First-principles data

LaAl0.5Y0.5O3/SrZrO3 heterojunction grown on KTa0.25Nb0.75O3(001) / a dielectric-dependent hybrid+SOC / barrier height for holes going from the first layer to the second layer 0.412 eV / calculated E_g(first layer) 6.75 eV / calculated E_g(second layer) 5.90 eV
InAs0.375P0.625/Zn0.3125Cd0.6875Se heterojunction grown on GaSb(110) / HSE06+SOC / barrier height for holes going from the first layer to the second layer 0.623 eV / calculated E_g(first layer) 0.579 eV / calculated E_g(second layer) 1.39 eV
In0.1875Al0.5Ga0.3125N/In0.125Ga0.875N heterojunction grown on ZnO(0001) / HSE06+SOC (remark: this method failed a lab check: barrier for holes) / barrier height for holes going from the first layer to the second layer -0.284 eV
In0.125Ga0.875N/Al0.6875Ga0.3125N heterojunction grown on GaN(0001) / HSE06+SOC (remark: this method failed a lab check: barrier for holes) / barrier height for holes going from the first layer to the second layer 0.530 eV
Zn0.25Cd0.75S/Ge heterojunction grown on Ge0.90625Sn0.09375(110) / HSE06+SOC / barrier height for holes going from the first layer to the second layer -2.00 eV / calculated E_g(first layer) 2.31 eV / calculated E_g(second layer) 0.442 eV
CdS0.625Se0.375/InP on InP(110) / HSE06+SOC / barrier height for holes going from the first layer to the second layer -0.599 eV / calculated E_g(first layer) 1.75 eV / calculated E_g(second layer) 1.38 eV
CaHf0.5Sn0.5O3/CaHf0.25Sn0.75O3 heterojunction grown on SrTiO3(001) / a dielectric-dependent hybrid+SOC / barrier height for holes going from the first layer to the second layer 0.0509 eV / calculated E_g(first layer) 7.04 eV / calculated E_g(second layer) 5.87 eV
BaZrO3/BaSnO3 heterojunction grown on BaZr0.5Sn0.5O3(001) / a dielectric-dependent hybrid+SOC / barrier height for holes going from the first layer to the second layer 0.0733 eV / calculated E_g(first layer) 5.24 eV / calculated E_g(second layer) 2.84 eV